Task: estimate the r2SCAN+rVV10 result for the reaction Si-H* + WF6 → Si-WF5* + HF (ligand exchange on a hydrogen-ended surface) on 4H-SiC(0001) with one hydrogen atom on every top Si atom (simulation cell of area 0.98 nm²) (remark: on the hexagonally stacked one of this polytype's two terraces).
Answer: top of the slab's occupied states referenced to vacuum after the step once any gaseous product has left -6.40 eV, position of the reacted slab's lowest empty electronic state relative to E_vac after release of any product gas -5.00 eV and outward dipole moment change Δμ per cell after the reaction step, relative to the surface before it, excluding any gas-phase product -0.15 e Å

Q: What does r2SCAN+rVV10 on r2SCAN geometries give for cleavage on the (110) plane of CeO2 (Fm-3m) (fluorite-type structure, cut between atomic planes 1.92 Å apart, with Ce and O outermost on both sides) (remark: not checked against measurements; may depend on the slab's thickness)?
A: The work of cleavage into two relaxed (1×1) surfaces is 2.87 J/m².

Q: What does DFT (r2SCAN) give for the recoil ejection of SiHO2 from the surface of Si0.5Ge0.5(100) (2×1), H-capped on every dimer atom, with 6.5 nm⁻² of extra O added (kick along the outward normal to the group SiHO2 as a whole with ligands that it shared with its neighbours, which has 1 Si-O, 1 O-Ge and 1 O-Si bonds to the surface and whose Si lies 1.21 Å below the highest atom, 1.22 nm² cell at 0 K)?
A: The mean Bader charge on the bonded O neighbors before the kick is -1.64 e.

Task: estimate the DFT (r2SCAN) result for V_O near the a-La2O3/a-SiO2 interface (a-La2O3 side, 4.0 Å from interface 2, site with 4 La nearest neighbors) (remark: one site in one model; a metastable level in HSE06; the defect moves or rebonds away from this site; not converged with the cell's size; a lower structure may be missing; the same calculation in HSE06 missed its lab check).
Answer: (+2/+1) charge transition level above the a-La2O3 VBM 2.47 eV

Task: estimate the r2SCAN+rVV10 result for a neutral Sc atom on Al's site in 2×2 Al adatom structure of clean AlN(0001) (surface supercell of 1.00 nm²).
Answer: mean length of the Sc atom's bonds to the host (in the top atomic layer (a site that bears an adatom)) 2.27 Å, average Sc bond length to host neighbours at a threefold surface-layer site 2.11 Å, avg. Sc-host bond length (Sc in atomic layer 3) 2.06 Å and average bond length between Sc and its host neighbors in the fifth atomic layer 2.06 Å

Task: estimate the PBEsol ΔSCF on HSE06 geometries result for an O atom (bonded to 2 Si at 1.61 to 1.62 Å with an angle of 136°; 2.2 Å from the defect's centre; 2.2 Å into the amorphous SiO2 from the interface at the C face (000-1) of 4H-SiC) at an O vacancy (charge 0; 3.4 Å into the amorphous SiO2 from the interface at the C face (000-1) of 4H-SiC) in a stack of nitrided SiO2/4H-SiC (polar faces) (remark: atoms' shifts narrowly missed their lab check; one small model of the interface).
Answer: ΔBE(O 1s) vs. the interior mean of defect-free amorphous SiO2 -0.33 eV, O 1s core-level shift in the initial-state approximation, relative to the average for atoms inside the amorphous SiO2 in the absence of the defect -0.05 eV and final-state contribution to the O 1s core-level shift relative to the mean line inside defect-free amorphous SiO2 -0.28 eV

Q: What does optB86b-vdW on r2SCAN geometries give for K_Mo in cubic Mo (Im-3m, #229) (remark: not checked against measurements)?
A: The E_sol(K) vs. bulk K is 5.98 eV.

Task: estimate the DFT (r2SCAN) result for Cr on Ga's site at the As core of the Lomer edge dislocation in GaAs (F-43m) (Burgers vector 1/2⟨110⟩, line along ⟨110⟩, glide plane (001), core structure: 5/7 ring, one defect per 16.0 Å of line) (remark: not checked against measurements; the crystal between the cell's cores is strongly sheared).
Answer: Fermi level above the bulk VBM at which the defect in the bulk changes between charge states +1 and 0 0.17 eV and Fermi level above the bulk VBM at which the defect in the bulk changes between charge states 0 and -1 0.65 eV

Task: estimate the rev-vdW-DF2 result for the band of the antisymmetric Si-O stretch of O bonded to La and two Si (one mode per cell) at the reacting site after the step La-O-H* + Hf(NMe2)4 → La-O-Hf(NMe2)3* + HNMe2 (earlier: LaCp3 binds at O-H and loses Cp as CpH, then H2O replaces the grafted group's Cp with OH, releasing CpH (twice)) on (101) surface of α-cristobalite SiO2 with 4.9 Q³ silanols/nm² (simulation cell of 1.6 nm²) (remark: not checked against measurements; other bonds also changed, which the equation doesn't show; the product may have lower forms).
Answer: IR intensity per cell from the dynamic dipole normal to the surface 250 km/mol

Task: estimate the hybrid DFT (HSE06) result for B on Mg's site next to Li on Mg's site in MgO (Fm-3m) (charge +1, spin 1/2, about Cs symmetry, nucleus: O with 5 Mg at 2.13 to 2.20 Å, with the most spin) (remark: HSE06, which gave the structure, may spread the hole too far).
Answer: a_iso(¹⁷O) -42.3 MHz, ¹⁷O anisotropic HFCC A_aniso (A∥ = A_iso + 2A_aniso) -114 MHz, e²qQ/h for ¹⁷O -14.5 MHz, nuclear quadrupole coupling asymmetry η 0.02, net spin within the atom's Voronoi cell 0.759 electrons and local s-channel spin population (PAW-sphere projection) 0.011 electrons

Q: What does PBEsol on HSE06 geometries give for Mn on Al's site in wurtzite AlN (P63mc) (charge 0, spin 2, about C3v symmetry, nucleus: Al with 4 N at 1.88 to 1.91 Å, 3.09 Å from the atom with the most spin, mean of 3 alike)?
A: The ²⁷Al quadrupolar coupling constant is -2.53 MHz and the net spin within the atom's Voronoi cell is 0.011 electrons.

Q: What does DFT (r2SCAN) give for an O atom (bonded to 1 In, 1 Ga and 1 Zn; 2.95 Å from the defect) at an O vacancy holding one H (charge -1; as H on metal; the missing O was bonded to 1 In, 2 Ga and 1 Zn; nearest metals Zn at 1.9 Å, Ga at 1.9 Å, In at 2.5 Å, Ga at 2.9 Å and Ga at 3.1 Å) in amorphous-phase InGaZnO4 (remark: not checked against measurements; a learned potential made the glass; it may ionize in a larger cell; metals trap two of the electrons, and in HSE06 such forms are almost never as stable as charge +1; includes a lasting rearrangement of the glass; without the cell's charged background, about 0.2 eV higher per unit of positive charge; with the core hole its sign may differ)?
A: The initial-state O 1s core-level binding energy shift relative to the O average in the defect-free film is -0.18 eV and the initial-state O 1s core-level binding energy shift relative to the same atom in the defect-free structure is -0.06 eV.

Task: estimate the HISS result for a Si DB with 3 O back-bonds near a nitrided SiO2/Si0.75Ge0.25(110) interface (Si0.75Ge0.25 strained to Si) (6.1 Å into the amorphous SiO2 from interface 1, total charge +1, reaction: Si-H + H on an anion → bare Si + H2) (remark: one path at one site in one model; the same calculation in HSE06 missed its lab check).
Answer: ΔE‡ (forward) 0.63 eV, reverse activation energy 0.20 eV and ΔE = E_final − E_initial 0.43 eV

Q: What does r2SCAN+rVV10 give for the band of the antisymmetric deformation of GeH3 bonded to Ge (2 modes per cell) at the reacting site after the step Ge2H6(g) → Ge2H5* + H* (at two bonded surface atoms (bare Si and bare Si)) on otherwise hydrogen-terminated Si(110) surface (simulation cell of 1.3 nm²) (remark: not checked against measurements; the product may have lower forms)?
A: The IR intensity per cell from the dynamic dipole normal to the surface is 22 km/mol.

Q: What does LAK on r2SCAN geometries give for a Zn atom (bonded to 5 O at 2.01 to 2.47 Å) in amorphous Ga-Zn oxide (Ga:Zn = 1:5) (defect-free, quenched sample 6) (remark: such values missed their lab check; a learned potential made the glass)?
A: The QCC C_Q for Zn-67 is -16.5 MHz.

Task: estimate the PBEsol ΔSCF on r2SCAN+rVV10 geometries result for a surface Ga atom (bonded to 3 O, and to N of the adsorbate; 0.1 Å below the adsorbate-free surface's top heavy atom) beside intact adsorbed aniline on pristine (010) facet of β-phase Ga2O3 (surface concentration Γ = 0.73 nm⁻²) (remark: its lab check passed, but had no case like this; the surface is metastable, as it has a lower form).
Answer: Ga 2p3/2 CLS relative to the substrate component -0.08 eV

Task: estimate the RPBE result for an adsorbed Au monomer on Co(0001) stretched biaxially by 3%.
Answer: nearest Co neighbor distance at the minimum-energy binding site 2.60 Å, adatom height at the lowest-energy site, relative to the outermost atom of the clean surface 2.12 Å, Bader charge at the most stable site -0.36 e, absolute value of the Hirshfeld-projected spin moment on the adatom, most stable site 0.11 μB and E_hcp − E_fcc -0.037 eV

Task: estimate the r2SCAN+rVV10 result for one Zn atom on suspended monolayer 1H-MoS2 where the two S atoms of one column are both exchanged for O (TS for passing through the sheet).
Answer: atom–sheet distance, measured from the sheet's mid-plane 0.00 Å, Zn Bader charge 0.73 e, local magnetic moment on the Zn atom from Hirshfeld partitioning 0.00 μB, total magnetization 0.0 μB, shortest Zn–O distance d_min 1.98 Å and shortest Zn–Mo distance d_min 2.39 Å

Task: estimate the DFT (r2SCAN) result for Nb at the fcc Cu Σ5 (210)[001] symmetric tilt GB (solute on the Cu site 2.6 Å away from the interface plane, boundary area of 0.86 nm² per solute atom) (remark: this method missed its lab check).
Answer: E_seg vs. substitutional solute in bulk Cu (E_seg < 0: segregation favored) -0.25 eV

Task: estimate the ωB97M-V/SMD//B3LYP-D4 result for the first transition state (TS1) along the pathway by which HCl breaks the Zn–Se bond of Zn(OH)(H2O)2-SeH (a cluster representing ZnSe) in water (3 further explicit waters, etchant at 1 mol/L, its parts already together, a path on which the metal first binds the new group; at this point: Zn-Cl forms).
Answer: WBI of the Zn–Se bond to the leaving group 0.41, IAO net charge q(Zn) of the central atom 1.45 e, IAO charge on the leaving Se -0.78 e and Wiberg bond order (WBO) of the forming zinc–chlorine bond 0.05

Task: estimate the DFT (r2SCAN) result for a complex of one oxygen vacancy and 2 fluorine atoms near the interface of amorphous Al2O3 with the β-Ga2O3(-201) substrate (interface 1, 1.1 Å deep in β-Ga2O3) (remark: one site in one model; not checked against measurements).
Answer: binding energy (positive if bound) relative to 2 separate atoms of interstitial F 4.5 Å into the β-Ga2O3 (Fermi level at mid-gap of β-Ga2O3) 5.54 eV and binding energy (positive if bound) relative to 2 separate atoms of interstitial F 4.5 Å into the β-Ga2O3 (Fermi level at the CBM of β-Ga2O3) 2.52 eV

Q: What does r2SCAN+rVV10 on rescaled r2SCAN geometries give for neutral V_Ta in tetragonal Ta (P4_2/mnm, #136) (energetically preferred site on the Ta sublattice) (remark: not checked against measurements)?
A: The energy of formation is 3.3 eV.
When Ta (bcc, Im-3m) is measured, the vacancy formation energy is 2.8 eV.

Task: estimate the DFT (r2SCAN) result for substitutional In on the P site at the P-core 30° Shockley partial in cubic InP (F-43m, #216) (Burgers vector 1/6⟨112⟩, line along ⟨110⟩, glide plane (111), core structure: glide set, with its core atoms paired along the line, one defect per 16.7 Å of line) (remark: this method missed its lab check in Si).
Answer: Eb to the dislocation (Eb > 0 attractive), EF at midgap, q_core = 0, q_bulk = +1 1.53 eV, defect–dislocation binding energy for q = 0, positive for attraction 1.50 eV and defect–dislocation binding energy for q = -1, positive for attraction 1.46 eV

Q: What does LAK on r2SCAN geometries give for an In atom (bonded to 5 O at 2.00 to 2.33 Å) in amorphous-phase In2O3 (pristine structure from quench run 5) (remark: such values missed their lab check, which had only other elements; a learned potential made the glass)?
A: The ¹¹⁵In NQCC (C_Q) is -241 MHz.